DFT results

Zn2SnGeBi4 in I-4; r²SCAN+D3(BJ); calculated band gap: 0.00 eV
triclinic CuNb2O6 in P-1; HSE06 hybrid DFT (remark: not the ground state); calculated band gap: 3.39 eV; vs experiment: CuNb2O6 (phase not stated): band gap 1.9 eV
rhombohedral ScInN2 in R3m, +1.5% strain applied along the [0001] axis; AM05; calculated band gap: 1.24 eV
tetragonal Hf2Zr3Ga in P4/mmm; HSE06 hybrid DFT; calculated band gap: 0.00 eV